Ca2Li2MgSn2Te6 [R3m, no. 160] by a fit to the RPA's screening (on r2SCAN's bands) → inverse range of the dielectric screening 1.11 Å⁻¹